{"compound": "BeCdSnSiP4", "space_group": "I-4", "method": "DFT (r2SCAN)", "calculated energy gap [eV]": 1.1}
{"compound": "Hf4Nb4Mo", "space_group": "I4/mmm", "method": "SCAN", "D(E) averaged from about 0.2 eV below to about 0.2 eV above EF [states/eV per atom]": 1.414}
{"compound": "TiCo2Si6", "space_group": "P-3m1", "system": "-1% equibiaxial strain in (11-20)", "method": "PET-OMat-S (machine-learned potential)", "atomic volume [Å³/atom]": 14}
{"compound": "rock-salt InAs", "method": "DFT (r2SCAN)", "D(E) averaged from about 0.2 eV below to about 0.2 eV above EF [states/eV per atom]": 0.545, "average Fermi velocity [10⁵ m/s]": 7.968}
{"compound": "MgAl2Nb6C3", "space_group": "Cm", "system": "ordering with Cm symmetry, 67% of pairs unlike", "method": "hybrid DFT (HSE06)", "D(E) averaged from about 0.4 eV below to about 0.4 eV above EF [states/eV per atom]": 0.307}
{"compound": "Ti2Al7", "space_group": "Fmmm", "method": "EAM (force field)", "shear modulus (VRH average) [GPa]": 19.43, "Hill-averaged Young's modulus [GPa]": 52.75, "Voigt-Reuss-Hill Poisson ratio ν_VRH": 0.357, "longitudinal wave velocity of the polycrystalline aggregate [km s⁻¹]": 5.408, "isotropic aggregate VS [km s⁻¹]": 2.548, "Debye temperature from elastic wave velocities [K]": 328.6}
{"compound": "WRu3CoSi5", "space_group": "P4mm", "system": "-1.2% equibiaxial strain in (001)", "method": "DFT (LDA)", "D(E) averaged from about 0.2 eV below to about 0.2 eV above EF [states/eV per atom]": 0.476}
{"compound": "LaHI2", "space_group": "R3m", "method": "r2SCAN+D3(BJ)", "average electron effective mass [mₑ]": 1.39}
{"compound": "BeZnTe2", "space_group": "Pm", "system": "ordering with Pm symmetry, 58% of pairs unlike", "method": "DFT (PBEsol)", "directional harmonic mean hole mass ⟨1/mh*⟩⁻¹ [mₑ]": 0.342, "configurational energy (Pna21 ordering taken as zero) [meV atom⁻¹]": 9.082}
{"compound": "α-Pt2Si", "method": "MACE-MPA-0 (machine-learned potential)", "remark": "doubtful", "enthalpy of formation [eV atom⁻¹]": -0.7, "measured": "formation enthalpy = -213 kJ/mol (298 K)"}
{"compound": "Pb3MgS4", "space_group": "P4/mmm", "method": "DFT (PBEsol)", "remark": "doubtful: the gap is so narrow that the bands may be inverted", "directional harmonic mean hole mass ⟨1/mh*⟩⁻¹ [mₑ]": 0.101}
{"compound": "CdSe", "space_group": "P4_2/mnm", "method": "PBE0", "calculated energy gap [eV]": 2.1, "measured": "CdSe (P63mc): band gap = 1.8 eV (0 K)"}